At the r2SCAN+rVV10 shifted to the HSE06 gap level, Nd2B6O10(OH)4·H2O (C2/c) shows a refractive index at 589 nm (along b) of 1.66, a refractive index at 589 nm (at 39° from c) of 1.66 and a refractive index at 589 nm (at 20° from a) of 1.68.

According to r2SCAN+rVV10, K2AmCl6 (P21/c) has a nearest neighbours (Am–Cl) of 2.57 Å and a nearest neighbours (K–Cl) of 3.16 Å.